First-principles data

Compound, Space group, System, Theory, Result
Al3P2As, I-4m2, -, MACE-MPA-0 (machine-learned potential), G_Hill 42.04 GPa; VRH-averaged elastic modulus E 109.7 GPa; elastic tensor component C11 159.2 GPa; elastic tensor component C12 44.91 GPa; elastic tensor component C13 76.21 GPa; elastic tensor component C33 127.4 GPa
MoPd6Al, P4/mmm, -, PET-OMat-S (machine-learned potential), ΔEf -0.3 eV per atom
InAl2GaAs2Sb2, Pm, -0.75% biaxial strain in the (010) plane, GW (G0W0 from r2SCAN), "calculated direct gap Eg,dir 0.896 eV"
HfMoSi2C4, P3m1, -2% biaxial strain in the (0001) plane, hybrid DFT (HSE06), strain energy per atom 13.77 meV per atom; ⟨σ∥⟩ (tension positive) -9.162 GPa